Computed values

[r2SCAN meta-GGA] Al1 Au1 Ba1 Sn2 (I4mm): unscreened plasma frequency = 5.10 eV, root-mean-square Fermi velocity = 8.84 ×10⁵ m/s, ρ·λ = 17.7 ×10⁻¹⁶ Ω m², minimum unscreened plasma frequency = 3.71 eV, ωp,max = 5.67 eV, ρλ along the most favorable axis = 14.8 ×10⁻¹⁶ Ω m²
[r2SCAN meta-GGA] Ag4 Sc3 Si4 (Immm): unscreened plasma frequency = 2.86 eV, root-mean-square Fermi velocity = 4.77 ×10⁵ m/s, ρ·λ = 31.9 ×10⁻¹⁶ Ω m², minimum unscreened plasma frequency = 1.96 eV, ωp,max = 3.60 eV, ρλ along the most favorable axis = 22.9 ×10⁻¹⁶ Ω m²
[r2SCAN meta-GGA] Co1 Ga1 Rh1 Ti1 (F-43m): unscreened plasma frequency = 2.99 eV, root-mean-square Fermi velocity = 3.76 ×10⁵ m/s, ρ·λ = 21.8 ×10⁻¹⁶ Ω m²
[r2SCAN meta-GGA] Fe2 Ge2 Sc1 (I4/mmm): unscreened plasma frequency = 3.74 eV, root-mean-square Fermi velocity = 4.64 ×10⁵ m/s, ρ·λ = 18.2 ×10⁻¹⁶ Ω m², minimum unscreened plasma frequency = 3.68 eV, ωp,max = 3.86 eV, ρλ along the most favorable axis = 18.1 ×10⁻¹⁶ Ω m²
[r2SCAN meta-GGA] Ta2NbIr3 (Imma): unscreened plasma frequency = 3.84 eV, root-mean-square Fermi velocity = 3.68 ×10⁵ m/s, ρ·λ = 14.5 ×10⁻¹⁶ Ω m², minimum unscreened plasma frequency = 2.97 eV, ωp,max = 4.73 eV, ρλ along the most favorable axis = 9.20 ×10⁻¹⁶ Ω m²
[r2SCAN meta-GGA] Mg1 Rh1 Zr1 (Pnma): unscreened plasma frequency = 3.40 eV, root-mean-square Fermi velocity = 3.55 ×10⁵ m/s, ρ·λ = 16.0 ×10⁻¹⁶ Ω m², minimum unscreened plasma frequency = 2.72 eV, ωp,max = 3.96 eV, ρλ along the most favorable axis = 12.4 ×10⁻¹⁶ Ω m²
[r2SCAN meta-GGA] Ba1 In4 Ir1 Pd2 (R-3m): unscreened plasma frequency = 4.38 eV, root-mean-square Fermi velocity = 6.39 ×10⁵ m/s, ρ·λ = 17.6 ×10⁻¹⁶ Ω m², minimum unscreened plasma frequency = 2.45 eV, ωp,max = 5.08 eV, ρλ along the most favorable axis = 13.5 ×10⁻¹⁶ Ω m²
[r2SCAN+rVV10] EuGdAuTe3 (P21/m): unscreened plasma frequency = 0.47 eV, root-mean-square Fermi velocity = 1.40 ×10⁵ m/s, ρ·λ = 507 ×10⁻¹⁶ Ω m², minimum unscreened plasma frequency = 0.22 eV, ωp,max = 0.59 eV, ρλ along the most favorable axis = 358 ×10⁻¹⁶ Ω m²
[r2SCAN meta-GGA] Ag5 Mg1 Sr6 (Immm): unscreened plasma frequency = 4.55 eV, root-mean-square Fermi velocity = 5.28 ×10⁵ m/s, ρ·λ = 13.5 ×10⁻¹⁶ Ω m², minimum unscreened plasma frequency = 4.26 eV, ωp,max = 4.76 eV, ρλ along the most favorable axis = 12.1 ×10⁻¹⁶ Ω m²
[r2SCAN meta-GGA] Ir1 Nb1 V2 (P4_2/mmc): unscreened plasma frequency = 3.91 eV, root-mean-square Fermi velocity = 4.01 ×10⁵ m/s, ρ·λ = 13.5 ×10⁻¹⁶ Ω m², minimum unscreened plasma frequency = 3.83 eV, ωp,max = 4.06 eV, ρλ along the most favorable axis = 13.0 ×10⁻¹⁶ Ω m²
[r2SCAN meta-GGA] Sc5Co2Sb (I4/mcm): unscreened plasma frequency = 1.78 eV, root-mean-square Fermi velocity = 1.86 ×10⁵ m/s, ρ·λ = 31.7 ×10⁻¹⁶ Ω m², minimum unscreened plasma frequency = 1.62 eV, ωp,max = 1.85 eV, ρλ along the most favorable axis = 29.2 ×10⁻¹⁶ Ω m²
[r2SCAN meta-GGA] Fe2 Ni5 Pt2 (C2/m): unscreened plasma frequency = 5.45 eV, root-mean-square Fermi velocity = 4.33 ×10⁵ m/s, ρ·λ = 9.41 ×10⁻¹⁶ Ω m², minimum unscreened plasma frequency = 4.69 eV, ωp,max = 6.60 eV, ρλ along the most favorable axis = 5.66 ×10⁻¹⁶ Ω m²
[r2SCAN meta-GGA] Al5 Ni2 Sc1 (I4/mmm): unscreened plasma frequency = 5.25 eV, root-mean-square Fermi velocity = 6.50 ×10⁵ m/s, ρ·λ = 12.0 ×10⁻¹⁶ Ω m², minimum unscreened plasma frequency = 4.07 eV, ωp,max = 5.75 eV, ρλ along the most favorable axis = 10.1 ×10⁻¹⁶ Ω m²
[r2SCAN meta-GGA] Sc4Al3Si (Pmm2): unscreened plasma frequency = 3.16 eV, root-mean-square Fermi velocity = 3.17 ×10⁵ m/s, ρ·λ = 16.5 ×10⁻¹⁶ Ω m², minimum unscreened plasma frequency = 2.41 eV, ωp,max = 4.11 eV, ρλ along the most favorable axis = 10.1 ×10⁻¹⁶ Ω m²
[r2SCAN meta-GGA] Eu2 O7 Rh1 Sb1 (Imma): unscreened plasma frequency = 0.76 eV, root-mean-square Fermi velocity = 0.65 ×10⁵ m/s, ρ·λ = 74.2 ×10⁻¹⁶ Ω m², minimum unscreened plasma frequency = 0.42 eV, ωp,max = 1.16 eV, ρλ along the most favorable axis = 37.3 ×10⁻¹⁶ Ω m²
[r2SCAN meta-GGA] Ag3 Au4 Ge1 (I4/mmm): unscreened plasma frequency = 6.14 eV, root-mean-square Fermi velocity = 9.46 ×10⁵ m/s, ρ·λ = 13.0 ×10⁻¹⁶ Ω m², minimum unscreened plasma frequency = 5.34 eV, ωp,max = 6.50 eV, ρλ along the most favorable axis = 11.7 ×10⁻¹⁶ Ω m²
[r2SCAN meta-GGA] Ge2 La1 Ni1 Pd1 (P4/nmm): unscreened plasma frequency = 4.33 eV, root-mean-square Fermi velocity = 4.78 ×10⁵ m/s, ρ·λ = 13.0 ×10⁻¹⁶ Ω m², minimum unscreened plasma frequency = 3.02 eV, ωp,max = 4.86 eV, ρλ along the most favorable axis = 10.6 ×10⁻¹⁶ Ω m²
[r2SCAN meta-GGA] As1 Mn1 Ni1 (P-62m): unscreened plasma frequency = 2.57 eV, root-mean-square Fermi velocity = 3.10 ×10⁵ m/s, ρ·λ = 24.5 ×10⁻¹⁶ Ω m², minimum unscreened plasma frequency = 1.84 eV, ωp,max = 3.61 eV, ρλ along the most favorable axis = 13.4 ×10⁻¹⁶ Ω m²
[r2SCAN meta-GGA] Hf1 Ni1 Pu2 S5 (Cmc2_1): unscreened plasma frequency = 0.20 eV, root-mean-square Fermi velocity = 0.88 ×10⁵ m/s, minimum unscreened plasma frequency = 0.10 eV, ωp,max = 0.28 eV, ρλ along the most favorable axis = 691 ×10⁻¹⁶ Ω m², transport spin polarization Pt = 43 %
[r2SCAN meta-GGA] CeCo4B4-type YRh4B4: unscreened plasma frequency = 3.74 eV, root-mean-square Fermi velocity = 3.62 ×10⁵ m/s, ρ·λ = 13.9 ×10⁻¹⁶ Ω m², minimum unscreened plasma frequency = 3.17 eV, ωp,max = 4.00 eV, ρλ along the most favorable axis = 12.7 ×10⁻¹⁶ Ω m²
[r2SCAN meta-GGA] Mg3Hf2 (R-3m): unscreened plasma frequency = 3.80 eV, root-mean-square Fermi velocity = 5.83 ×10⁵ m/s, ρ·λ = 21.0 ×10⁻¹⁶ Ω m², minimum unscreened plasma frequency = 3.26 eV, ωp,max = 4.04 eV, ρλ along the most favorable axis = 18.4 ×10⁻¹⁶ Ω m²
[r2SCAN meta-GGA] La2 Pt1 Rh3 Sn4 (P-4m2): unscreened plasma frequency = 3.99 eV, root-mean-square Fermi velocity = 4.43 ×10⁵ m/s, ρ·λ = 14.2 ×10⁻¹⁶ Ω m², minimum unscreened plasma frequency = 2.56 eV, ωp,max = 4.54 eV, ρλ along the most favorable axis = 10.9 ×10⁻¹⁶ Ω m²
[r2SCAN meta-GGA] Y6C3Cl5 (C2/m): unscreened plasma frequency = 2.09 eV, root-mean-square Fermi velocity = 4.66 ×10⁵ m/s, ρ·λ = 54.4 ×10⁻¹⁶ Ω m², minimum unscreened plasma frequency = 0.64 eV, ωp,max = 2.77 eV, ρλ along the most favorable axis = 30.3 ×10⁻¹⁶ Ω m²
[r2SCAN meta-GGA] As1 B1 Ba2 Pd6 (R-3m): unscreened plasma frequency = 2.45 eV, root-mean-square Fermi velocity = 3.22 ×10⁵ m/s, ρ·λ = 29.1 ×10⁻¹⁶ Ω m²